Computed values

Q: What does r²SCAN give for Rb$_2$AuI [Cmcm, orthorhombic]?
A: The lowest optical phonon at the zone centre (negative if imaginary) is 17.97 cm⁻¹.

Q: What does r²SCAN give for RbIrS2 [P-3m1] (on the lattice of KIrS2)?
A: The lowest optical phonon at the zone centre (negative if imaginary) is 84.06 cm⁻¹, the mean electronic relative permittivity is 7.792 and the long-wavelength refractive index (mean over directions) is 2.791.

Q: What does HSE06 give for TaTi$_3$Mo$_4$ [Pmmm, orthorhombic]?
A: The lowest optical phonon at the zone centre (negative if imaginary) is 66.88 cm⁻¹.

Task: estimate the vdW-DF-cx result for Sc$_2$RhNi [P4/mmm, tetragonal].
Answer: lowest optical phonon at the zone centre (negative if imaginary) 130.4 cm⁻¹

Task: estimate the PBEsol result for AgGaSe$_2$ [P-4m2, tetragonal] (+2.4% uniaxial deformation along [110]).
Answer: lowest optical phonon at the zone centre (negative if imaginary) 39.53 cm⁻¹, mean lattice thermal conductivity at 300 K 1.832 W/(m K), lattice thermal conductivity across the c axis at 300 K 2.060 W/(m K), lattice thermal conductivity along the c axis at 300 K 1.375 W/(m K) and mean lattice thermal conductivity at 300 K with a single isotope of each element 1.841 W/(m K)
Experimentally, unstrained AgGaSe2 (I-42d) has a thermal conductivity of 1.1 W/(m K) (single crystal, in the basal plane) and a thermal conductivity of 1 W/(m K) (single crystal, along c). Experimentally, unstrained AgGaSe2 (chalcopyrite, I-42d) has a thermal conductivity of 1 W/(m K).

Task: estimate the PET-OMat-S (machine-learned potential) result for Cd$_2$SiGePAs$_3$ [P1, triclinic] (lattice fixed to that of Zn$_2$SiGePAs$_3$).
Answer: lowest optical phonon at the zone centre (negative if imaginary) 30.42 cm⁻¹

Task: estimate the PBEsol result for SrMgYWO$_6$ [Cm, monoclinic].
Answer: lowest optical phonon at the zone centre (negative if imaginary) 102.4 cm⁻¹

Task: estimate the Stillinger-Weber (force field) result for Hg$_5$S$_4$Te [I-4m2, tetragonal].
Answer: lowest optical phonon at the zone centre (negative if imaginary) 36.95 cm⁻¹

Task: estimate the r²SCAN result for Zr4Ta4AgAu3 [I4mm].
Answer: lowest optical phonon at the zone centre (negative if imaginary) 60.44 cm⁻¹

Task: estimate the r²SCAN result for CaRuO$_4$ [I4$_1$/a, tetragonal].
Answer: lowest optical phonon at the zone centre (negative if imaginary) 65.62 cm⁻¹

Q: What does PBEsol give for B2NSb [R3m]?
A: The lowest optical phonon at the zone centre (negative if imaginary) is -192.8 cm⁻¹.

Task: estimate the r²SCAN result for Bi2S3 [R-3c] (+1.6% uniaxial strain along [0001], other dimensions held).
Answer: lowest optical phonon at the zone centre (negative if imaginary) 33.51 cm⁻¹